tribarium silicate (#140) by r2SCAN → magnetic moment per atom 0.00 Bohr magnetons per atom
KZrS2 (R-3m) by r2SCAN → magnetic moment per atom 0.00 Bohr magnetons per atom
Hf2Lu2N3 (#12) by r2SCAN → magnetic moment per atom 0.00 Bohr magnetons per atom
chromium(II) fluoride (#62) by r2SCAN+U → magnetic moment per atom 1.33 Bohr magnetons per atom
Al4Be2Co (#63) by r2SCAN → magnetic moment per atom 0.00 Bohr magnetons per atom
Sc2ZnC2 (I4/mmm) by r2SCAN → magnetic moment per atom 0.00 Bohr magnetons per atom
Zr2B2C (#194) by PBEsol → magnetic moment per atom 0.00 Bohr magnetons per atom
Sn2Cu2Li3Na (#122) by r2SCAN → magnetic moment per atom 0.00 Bohr magnetons per atom
AgNiCoO4 (P2/c) by r2SCAN → magnetic moment per atom 0.00 Bohr magnetons per atom
SnTl2Br6 (#225) by r2SCAN → magnetic moment per atom 0.00 Bohr magnetons per atom
Mg4GaB4N (P-3m1) by r2SCAN → magnetic moment per atom 0.00 Bohr magnetons per atom
Ge2ON2 (#36) by HSE06 → magnetic moment per atom 0.00 Bohr magnetons per atom
ReTa3 (#71) by r2SCAN → magnetic moment per atom 0.00 Bohr magnetons per atom
Ni3Co4Fe (#166) by r2SCAN → magnetic moment per atom 1.53 Bohr magnetons per atom
lithium ditungstate (#5) by r2SCANh → magnetic moment per atom 0.00 Bohr magnetons per atom
InCaF3 (#160) by r2SCAN → magnetic moment per atom 0.00 Bohr magnetons per atom
magnesium tin nitride (#83) by HSE06 → magnetic moment per atom 0.00 Bohr magnetons per atom
SrTe3O8 (P42/m) by r2SCAN → magnetic moment per atom 0.00 Bohr magnetons per atom
Ta2TiO6 (#136) by r2SCAN → magnetic moment per atom 0.00 Bohr magnetons per atom
B2 OsTi by r2SCAN → magnetic moment per atom 0.00 Bohr magnetons per atom
Pt3Fe2 (#43) by r2SCAN → magnetic moment per atom 1.54 Bohr magnetons per atom
Ag2Li3NaSb2 (#115) by r2SCAN+rVV10 → magnetic moment per atom 0.00 Bohr magnetons per atom
Sn2Bi2Te2S3 (#164) by HSE06+D3 → magnetic moment per atom 0.00 Bohr magnetons per atom
Ir4YCa (#216) by r2SCAN → magnetic moment per atom 0.00 Bohr magnetons per atom